Calculated properties

DFT (PBEsol) run on GeN₈Si₅ (I4̄) finished: excess enthalpy over a mechanical mixture of I4̄3d Ge₃N₄ and I4̄3d Si₃N₄ = 3.392 meV atom⁻¹
r2SCAN+rVV10 run on Ge₃N₈Si₃ (C2) (remark: doubtful: it includes the strain energy of another functional's geometry) finished: excess enthalpy over a mechanical mixture of I4̄3d Ge₃N₄ and I4̄3d Si₃N₄ = 2.262 meV atom⁻¹